First-principles data

## MgGaF5 (C2221), O on F's site, site 4a at 0.66 0 0
r2SCAN with HSE06 band edges results
(0/+1) CTL above the VBM: 1.80 eV
donor ionization energy (0/+1): 6.53 eV
acceptor ionization energy (-1/0): 4.41 eV
(-1/0) CTL below the CBM: 3.93 eV

## Ca2NBr(0001) (R-3m), terminated by a half-occupied layer of Br over Ca
r2SCAN results
empty surface state depth below EC: 0.36 eV
isotropic surface stress f (tensile positive): 0.3 N/m

## Zr(C2O4)(OH)2(10-1) (C2/c), terminated by O over H, from the bulk band edges
HSE06 results
IP: 8.2 eV

## BaNi2Ge2 (Pnma), dilute Te impurity
r2SCAN results
remark: it replaces Ge
solution energy referenced to the solute chemical potential at saturation: 2.27 eV
misfit volume ΔV: 5.9 Å³ per solute atom

## ordered HgTe0.2Se0.8(10-11) (P3m1), terminated by Se over Hg and Se
r2SCAN+rVV10 results
electron work function: 5.7 eV

## Cu3TaTe4(100) (P-43m), terminated by a half-occupied layer of Cu over 2 Te, from the bulk band edges
HSE06 results
IP: 4.8 eV

## Li16Ta2ON8(0001) (R-3), terminated by 3 Li over 3 N, from the bulk band edges
HSE06 results
IP: 3.9 eV

## α-quartz SiO2, B-C pair (B(Si)–C(Si))
PBE0 results
association energy (positive means attraction) for B(Si)⁰ + C(Si)⁰ -> (B(Si)–C(Si))⁰: 1.00 eV
association energy (positive means attraction) for B(Si)⁻¹ + C(Si)⁰ -> (B(Si)–C(Si))⁻¹: -0.16 eV

## Sc6FeSb2(0001) (P-62m), terminated by Sc3Sb2 over Sc3Fe and, on the other side, terminated by Sc3Fe over Sc3Sb2
r2SCAN results
mean surface energy γ: 1.32 J m⁻²
mean tensile surface stress τ (in-plane average): 0.7 N/m

## h-BN (P63/mmc), Al-vacancy pair (Al(B)–V(B))
HSE06 results
remark: Al_B–v_B(0) has rearranged away from the named sites
M_tot (q = 0): 1 μB

## SrPb2O2Br2 (C2/m)
HSE06 results
calculated bandgap in the monolayer limit: 3.97 eV

## K4Ru2OCl10(001) (I4/mmm), terminated by a half-occupied layer of K over Cl, from the bulk band edges
r2SCAN+rVV10 results
conduction band minimum below the vacuum level: 4.5 eV